PBE gives CuSe2(110) surface (Pnnm, No. 58) (film thickness 7.9 Å) a mean nearest-neighbour (NN) spacing of 2.399 Å, a height difference between the highest and lowest nuclei in the film of 6.874 Å and a shortest interatomic contact of 2.372 Å.